Simulation summary

Formula; Space group; Functional; Result
rubidium potassium indium chloride Rb2KInCl6; P2_1/c; r²SCAN+rVV10; volume 30.4 Å³/atom
C13H16N2O4; P-1; r²SCAN+rVV10; "mean Bader basin volume (C) 8.9 Å³; mean Bader basin volume (H) 6.5 Å³; mean Bader basin volume (O) 15.2 Å³; mean Bader basin volume (N) 12.3 Å³"
Co2LiTeO6; P1; r²SCAN+U; "hole mass (at 13° from [110]) 4.9 m_e; hole mass (at 4° from [1−10]) 6.8 m_e; hole mass (at 12° from the normal to the ab plane) 9.3 m_e"
La2IrAl3 intermetallic; R-3m; r²SCAN; states at the Fermi level 0.37 per eV per atom
potassium lithium indium chloride KLiInCl5; C2/c; r²SCAN+rVV10; "quadrupole coupling size (Li) 0.038 MHz; highest NQR line (Li) 0.019 MHz; field gradient Vzz (In) 4.93 ×10²¹ V/m²; field gradient's asymmetry (In) 0.23; quadrupole coupling size (In) 92.1 MHz; highest NQR line (In) 15.3 MHz"
Na2SrHgBr6; R3; r²SCAN+rVV10; calculated band gap 2.79 eV
holmium osmium germanide Ho2OsGe2; C2/m; r²SCAN; "shear modulus 63.0 GPa; Young's modulus 159 GPa; Poisson ratio 0.27; density 10.9 g/cm³; hydrostatic bulk modulus 113 GPa; universal anisotropy index 0.17"
La8NiCu2 intermetallic; C2/m; r²SCAN; "nearest neighbours (La–Cu) 2.84 Å; nearest neighbours (La–Ni) 3.01 Å"